Computed values

r2SCAN+rVV10 gives the C2H2 adsorption complex on clean Mo(110) (not dissociated, surface concentration 0.89E14 cm-2) a length of the shortest adsorbate-to-surface C-Mo bond of 2.15 angstrom, a largest C-C bond length change upon adsorption of 0.225 angstrom and a largest C-H bond length change, adsorbed minus free molecule of 0.034 angstrom.